Crystal; Theory; Remark; Adsorption energy from the free atom (negative if bound) [eV]
a single Co adatom on Mo(100); RPBE; "the same calculation in r2SCAN+rVV10 missed its lab check on metal adatoms; the program warned about an electronic state; functionals disagree on its spin"; -4.160
single Co adatom on the Ru(0001) surface whose outermost layer is one-quarter Mn; r2SCAN+rVV10; "this method missed its lab check on metal adatoms; the added element's arrangement is assumed"; -4.119
a single Co adatom on two layers of pseudomorphic Co on Cu(100); PBEsol; "the same calculation in r2SCAN+rVV10 missed its lab check on metal adatoms; the added element's arrangement is assumed"; -5.006
single Mo adatom on the W(110) surface whose outermost layer is one-quarter Si; PBEsol; "the same calculation in r2SCAN+rVV10 missed its lab check on metal adatoms; the added element's arrangement is assumed"; -5.905